| crystal | space group | system | theory | remark | ΔE_overall per atom removed [eV] |
|---|---|---|---|---|---|
| F-covered monoclinic ZrO2(-111), 18.0 F atoms/nm² | - | reaction Zr* + 4 F* + CH3SH(g) → Zr vacancy + ZrF3(SCH3)(g) + HF(g) at a top Zr atom (originally bonded to 6 F; already out on the surface, 6.4 Å from its lattice site), with surface reconstruction, 1.33 nm² surface cell | ωB97M-V//r²SCAN+rVV10 | r2SCAN+rVV10 missed its lab check on which materials etch; the surface has many rebuilt forms, and lower ones may exist; the surface is metastable, as it has a lower form | 3.52 |
| (11-20) face of alpha-AlF3 | - | reaction Al* + 3 F* + HI(g) → Al vacancy + AlF2I(g) + HF(g) at a top Al atom (originally bonded to 5 F), 1.39 nm^2 surface supercell | rev-vdW-DF2//r²SCAN+rVV10 | r2SCAN+rVV10 missed its lab check on which materials etch | 3.87 |
| MnCl2 bulk phase | R-3m | etch reaction MnCl2(s) + 2 CH3CN(g) → MnCl2(CH3CN)2(g) | RPBE//r²SCAN+rVV10 | only r2SCAN+rVV10 has a lab check's verdict | -0.16 |
| GaF3 bulk phase | R-3c | etch reaction GaF3(s) + Htfac(g) → GaF2(tfac)(g) + HF(g) (tfac = trifluoroacetylacetonate) | rev-vdW-DF2//r²SCAN+rVV10 | only r2SCAN+rVV10 has a lab check's verdict | 1.46 |
| SnF4(001) | - | reaction Sn* + 4 F* + 4 NH3(g) → Sn vacancy + Sn(NH2)4(g) + 4 HF(g) at a top Sn atom (originally bonded to 6 F), 1.65 nm² cell | r²SCAN+rVV10 | this method missed its lab check on which materials etch | 6.84 |